{"formula": "C6H8O4", "sg": "P1", "xc": "r2SCAN+rVV10", "per-atom electron population of the occupied C(2p) states": 2.5, "centre of gravity of the occupied C 2p states with respect to the top of the valence band [eV]": -4.95, "per-atom electron population of the occupied H(1s) states": 0.6, "centre of gravity of the occupied H 1s states with respect to the top of the valence band [eV]": -5.40, "per-atom electron population of the occupied O(2p) states": 4.6, "centre of gravity of the occupied O 2p states with respect to the top of the valence band [eV]": -3.54}
{"formula": "GaZn7Pt4", "sg": "P-1", "xc": "r²SCAN", "per-atom electron population of the occupied Ga(4p) states": 2.9, "normalized first moment of the occupied Ga 4p projected density of states about EF [eV]": -4.22}
{"formula": "AlVB4", "sg": "P6/mmm", "xc": "r²SCAN", "per-atom electron population of the occupied V(3d) states": 3.8, "normalized first moment of the occupied V 3d projected density of states about EF [eV]": -3.02, "per-atom electron population of the occupied Al(3p) states": 1.4, "normalized first moment of the occupied Al 3p projected density of states about EF [eV]": -8.86, "per-atom electron population of the occupied B(2p) states": 2.7, "normalized first moment of the occupied B 2p projected density of states about EF [eV]": -6.00}
{"formula": "Pd2CaAs2", "sg": "I4/mmm", "xc": "r²SCAN", "per-atom electron population of the occupied Pd(4d) states": 9.3, "normalized first moment of the occupied Pd 4d projected density of states about EF [eV]": -3.38, "per-atom electron population of the occupied As(4s) states": 1.7, "normalized first moment of the occupied As 4s projected density of states about EF [eV]": -11.80, "per-atom electron population of the occupied As(4p) states": 3.8, "normalized first moment of the occupied As 4p projected density of states about EF [eV]": -4.15}
{"formula": "In2RhNiLa", "sg": "P4/nmm", "xc": "r²SCAN", "per-atom electron population of the occupied Rh(4d) states": 8.4, "normalized first moment of the occupied Rh 4d projected density of states about EF [eV]": -2.28, "per-atom electron population of the occupied In(5s) states": 1.2, "normalized first moment of the occupied In 5s projected density of states about EF [eV]": -5.86, "per-atom electron population of the occupied In(5p) states": 2.1, "normalized first moment of the occupied In 5p projected density of states about EF [eV]": -2.53}
{"formula": "Ga2Cu4Ti3", "sg": "C2/m", "xc": "r²SCAN", "per-atom electron population of the occupied Ti(3d) states": 2.9, "normalized first moment of the occupied Ti 3d projected density of states about EF [eV]": -1.79, "per-atom electron population of the occupied Cu(3d) states": 9.7, "normalized first moment of the occupied Cu 3d projected density of states about EF [eV]": -3.52, "per-atom electron population of the occupied Ga(4s) states": 1.3, "normalized first moment of the occupied Ga 4s projected density of states about EF [eV]": -7.06}
{"formula": "InI2Br", "sg": "P1", "xc": "r2SCAN+rVV10", "per-atom electron population of the occupied In(5s) states": 1.0, "centre of gravity of the occupied In 5s states with respect to the top of the valence band [eV]": -5.62, "per-atom electron population of the occupied In(5p) states": 1.6, "per-atom electron population of the occupied I(5p) states": 5.2, "centre of gravity of the occupied I 5p states with respect to the top of the valence band [eV]": -1.42, "per-atom electron population of the occupied Br(4p) states": 5.3}
{"formula": "GaInMg2Sc2", "sg": "P-6m2", "xc": "r²SCAN", "per-atom electron population of the occupied Ga(4s) states": 1.4, "normalized first moment of the occupied Ga 4s projected density of states about EF [eV]": -6.22, "per-atom electron population of the occupied Ga(4p) states": 3.2, "normalized first moment of the occupied Ga 4p projected density of states about EF [eV]": -1.91}
{"formula": "AlGaSc3", "sg": "Cmcm", "xc": "r²SCAN", "per-atom electron population of the occupied Sc(3d) states": 1.9, "normalized first moment of the occupied Sc 3d projected density of states about EF [eV]": -1.46, "per-atom electron population of the occupied Ga(4s) states": 1.2, "normalized first moment of the occupied Ga 4s projected density of states about EF [eV]": -6.63, "per-atom electron population of the occupied Ga(4p) states": 2.5, "normalized first moment of the occupied Ga 4p projected density of states about EF [eV]": -2.51}
{"formula": "SnZn4Ca5", "sg": "P4/mmm", "xc": "r²SCAN", "per-atom electron population of the occupied Zn(3d) states": 10, "normalized first moment of the occupied Zn 3d projected density of states about EF [eV]": -7.17, "per-atom electron population of the occupied Sn(5s) states": 1.8, "normalized first moment of the occupied Sn 5s projected density of states about EF [eV]": -7.10, "per-atom electron population of the occupied Sn(5p) states": 3.6, "normalized first moment of the occupied Sn 5p projected density of states about EF [eV]": -1.93}
{"formula": "Bi6AgBa3Se13", "sg": "P2_1/m", "xc": "r2SCAN+rVV10", "per-atom electron population of the occupied Ag(4d) states": 9.7, "normalized first moment of the occupied Ag 4d projected density of states about EF [eV]": -3.66, "per-atom electron population of the occupied Ba(5p) states": 6.0, "normalized first moment of the occupied Ba 5p projected density of states about EF [eV]": -12.68, "per-atom electron population of the occupied Bi(6s) states": 2.0, "normalized first moment of the occupied Bi 6s projected density of states about EF [eV]": -10.27}
{"formula": "Ca6N3I2Br", "sg": "P-3m1", "xc": "r²SCAN", "per-atom electron population of the occupied N(2p) states": 4.9, "centre of gravity of the occupied N 2p states with respect to the top of the valence band [eV]": -0.41, "per-atom electron population of the occupied I(5p) states": 5.7, "centre of gravity of the occupied I 5p states with respect to the top of the valence band [eV]": -2.96, "per-atom electron population of the occupied Br(4p) states": 5.7, "centre of gravity of the occupied Br 4p states with respect to the top of the valence band [eV]": -3.99}
{"formula": "UY2CeO8", "sg": "Pmmm", "xc": "r²SCAN", "per-atom electron population of the occupied Ce(5d) states": 1.3, "centre of gravity of the occupied Ce 5d states with respect to the top of the valence band [eV]": -2.96, "per-atom electron population of the occupied Ce(4f) states": 0.9, "centre of gravity of the occupied Ce 4f states with respect to the top of the valence band [eV]": -1.36, "per-atom electron population of the occupied Y(4d) states": 1.1, "centre of gravity of the occupied Y 4d states with respect to the top of the valence band [eV]": -2.83}
{"formula": "ZrU2K2S6", "sg": "C2/m", "xc": "r2SCAN+rVV10", "per-atom electron population of the occupied S(3p) states": 4.7, "normalized first moment of the occupied S 3p projected density of states about EF [eV]": -3.86}
{"formula": "Hf2CoCaN4", "sg": "Cmcm", "xc": "r²SCAN", "per-atom electron population of the occupied Co(3d) states": 7.4, "centre of gravity of the occupied Co 3d states with respect to the top of the valence band [eV]": -2.96, "per-atom electron population of the occupied Hf(5d) states": 2.1, "centre of gravity of the occupied Hf 5d states with respect to the top of the valence band [eV]": -4.03, "per-atom electron population of the occupied N(2p) states": 4.3, "centre of gravity of the occupied N 2p states with respect to the top of the valence band [eV]": -3.72}
{"formula": "Al2La3Si4", "sg": "C2/m", "xc": "r²SCAN", "per-atom electron population of the occupied La(5d) states": 2.3, "normalized first moment of the occupied La 5d projected density of states about EF [eV]": -2.37, "per-atom electron population of the occupied La(4f) states": 0.2, "normalized first moment of the occupied La 4f projected density of states about EF [eV]": -1.71, "per-atom electron population of the occupied Al(3p) states": 2.1, "normalized first moment of the occupied Al 3p projected density of states about EF [eV]": -3.44}
{"formula": "Ba2CaMgAl2F14", "sg": "C2/c", "xc": "r²SCAN", "per-atom electron population of the occupied Ba(5p) states": 5.9, "centre of gravity of the occupied Ba 5p states with respect to the top of the valence band [eV]": -8.54, "per-atom electron population of the occupied Al(3p) states": 0.5, "centre of gravity of the occupied Al 3p states with respect to the top of the valence band [eV]": -3.11, "per-atom electron population of the occupied F(2p) states": 5.8, "centre of gravity of the occupied F 2p states with respect to the top of the valence band [eV]": -1.61}
{"formula": "BaPd2In2Ga", "sg": "P4/mmm", "xc": "r²SCAN", "per-atom electron population of the occupied In(5p) states": 2.2, "normalized first moment of the occupied In 5p projected density of states about EF [eV]": -2.30, "per-atom electron population of the occupied Ga(4s) states": 1.3, "normalized first moment of the occupied Ga 4s projected density of states about EF [eV]": -6.64, "per-atom electron population of the occupied Ga(4p) states": 2.2, "normalized first moment of the occupied Ga 4p projected density of states about EF [eV]": -3.01}
{"formula": "SnGa3Ti12", "sg": "Pmmm", "xc": "r²SCAN", "per-atom electron population of the occupied Sn(5s) states": 1.3, "normalized first moment of the occupied Sn 5s projected density of states about EF [eV]": -8.49, "per-atom electron population of the occupied Sn(5p) states": 3.3, "normalized first moment of the occupied Sn 5p projected density of states about EF [eV]": -3.22}
{"formula": "AcNpPO2", "sg": "Cmcm", "xc": "r²SCAN", "per-atom electron population of the occupied Np(5f) states": 3.9, "normalized first moment of the occupied Np 5f projected density of states about EF [eV]": -1.42, "per-atom electron population of the occupied P(3p) states": 3.6, "normalized first moment of the occupied P 3p projected density of states about EF [eV]": -2.31, "per-atom electron population of the occupied O(2p) states": 4.6, "normalized first moment of the occupied O 2p projected density of states about EF [eV]": -4.50}
{"formula": "La3Ni4Ge2Si2", "sg": "Immm", "xc": "r²SCAN", "per-atom electron population of the occupied La(5d) states": 2.2, "normalized first moment of the occupied La 5d projected density of states about EF [eV]": -2.55, "per-atom electron population of the occupied La(4f) states": 0.2, "normalized first moment of the occupied La 4f projected density of states about EF [eV]": -1.66, "per-atom electron population of the occupied Ni(3d) states": 8.9, "normalized first moment of the occupied Ni 3d projected density of states about EF [eV]": -1.92}
{"formula": "IrAg2LaO6", "sg": "P2_1/c", "xc": "r²SCAN", "per-atom electron population of the occupied Ag(4d) states": 9.7, "normalized first moment of the occupied Ag 4d projected density of states about EF [eV]": -2.58, "per-atom electron population of the occupied La(5d) states": 1.2, "normalized first moment of the occupied La 5d projected density of states about EF [eV]": -3.66, "per-atom electron population of the occupied La(4f) states": 0.2, "normalized first moment of the occupied La 4f projected density of states about EF [eV]": -2.50}
{"formula": "Ga2Au3Ba", "sg": "Cmcm", "xc": "r²SCAN", "per-atom electron population of the occupied Ba(5p) states": 6.0, "normalized first moment of the occupied Ba 5p projected density of states about EF [eV]": -14.03, "per-atom electron population of the occupied Au(5d) states": 9.6, "normalized first moment of the occupied Au 5d projected density of states about EF [eV]": -4.93, "per-atom electron population of the occupied Ga(4s) states": 1.3, "normalized first moment of the occupied Ga 4s projected density of states about EF [eV]": -6.81}
{"formula": "La2Ag3In5", "sg": "Cmc21", "xc": "r²SCAN", "per-atom electron population of the occupied In(5s) states": 1.2, "normalized first moment of the occupied In 5s projected density of states about EF [eV]": -5.59, "per-atom electron population of the occupied In(5p) states": 2.1, "normalized first moment of the occupied In 5p projected density of states about EF [eV]": -2.58}
{"formula": "PuLaRbCl6", "sg": "P-31c", "xc": "r2SCAN+U", "per-atom electron population of the occupied Pu(6d) states": 1.0, "centre of gravity of the occupied Pu 6d states with respect to the top of the valence band [eV]": -5.81, "per-atom electron population of the occupied Pu(5f) states": 5.9, "centre of gravity of the occupied Pu 5f states with respect to the top of the valence band [eV]": -0.36, "per-atom electron population of the occupied Cl(3p) states": 5.4, "centre of gravity of the occupied Cl 3p states with respect to the top of the valence band [eV]": -5.49}
{"formula": "PaHg3Se2F6", "sg": "C2/m", "xc": "r2SCAN+rVV10", "per-atom electron population of the occupied Hg(5d) states": 9.9, "centre of gravity of the occupied Hg 5d states with respect to the top of the valence band [eV]": -6.91, "per-atom electron population of the occupied Pa(6d) states": 1.3, "centre of gravity of the occupied Pa 6d states with respect to the top of the valence band [eV]": -7.06, "per-atom electron population of the occupied Pa(5f) states": 1.3, "centre of gravity of the occupied Pa 5f states with respect to the top of the valence band [eV]": -5.82}
{"formula": "Mn4YCaGe4", "sg": "P4/mmm", "xc": "r²SCAN", "per-atom electron population of the occupied Y(4d) states": 2.1, "normalized first moment of the occupied Y 4d projected density of states about EF [eV]": -2.82, "per-atom electron population of the occupied Mn(3d) states": 5.6, "normalized first moment of the occupied Mn 3d projected density of states about EF [eV]": -3.14, "per-atom electron population of the occupied Ge(4s) states": 1.5, "normalized first moment of the occupied Ge 4s projected density of states about EF [eV]": -9.20}
{"formula": "C15b Ni5Hf", "xc": "r²SCAN", "per-atom electron population of the occupied Hf(5d) states": 3.3, "normalized first moment of the occupied Hf 5d projected density of states about EF [eV]": -2.87, "per-atom electron population of the occupied Ni(3d) states": 8.8, "normalized first moment of the occupied Ni 3d projected density of states about EF [eV]": -2.05}
{"formula": "PtRh2Y", "sg": "R-3m", "xc": "r²SCAN", "per-atom electron population of the occupied Y(4d) states": 2.0, "normalized first moment of the occupied Y 4d projected density of states about EF [eV]": -2.67, "per-atom electron population of the occupied Rh(4d) states": 8.3, "normalized first moment of the occupied Rh 4d projected density of states about EF [eV]": -2.60, "per-atom electron population of the occupied Pt(5d) states": 8.9, "normalized first moment of the occupied Pt 5d projected density of states about EF [eV]": -3.53}
{"formula": "SrIr2Zn2", "sg": "I4/mmm", "xc": "r²SCAN", "per-atom electron population of the occupied Ir(5d) states": 8.5, "normalized first moment of the occupied Ir 5d projected density of states about EF [eV]": -2.31, "per-atom electron population of the occupied Zn(3d) states": 10, "normalized first moment of the occupied Zn 3d projected density of states about EF [eV]": -6.87}
{"formula": "ZrAgRbSe3", "sg": "P2_1/m", "xc": "r2SCAN+rVV10", "per-atom electron population of the occupied Rb(4p) states": 6.0, "centre of gravity of the occupied Rb 4p states with respect to the top of the valence band [eV]": -11.12, "per-atom electron population of the occupied Ag(4d) states": 9.8, "centre of gravity of the occupied Ag 4d states with respect to the top of the valence band [eV]": -4.27, "per-atom electron population of the occupied Zr(4d) states": 2.7, "per-atom electron population of the occupied Se(4p) states": 4.8}
{"formula": "MnCuRb2S4", "sg": "Fddd", "xc": "r2SCAN+rVV10", "per-atom electron population of the occupied Rb(4p) states": 6.0, "centre of gravity of the occupied Rb 4p states with respect to the top of the valence band [eV]": -11.01, "per-atom electron population of the occupied Cu(3d) states": 9.5, "centre of gravity of the occupied Cu 3d states with respect to the top of the valence band [eV]": -2.79, "per-atom electron population of the occupied Mn(3d) states": 5.4, "centre of gravity of the occupied Mn 3d states with respect to the top of the valence band [eV]": -3.35}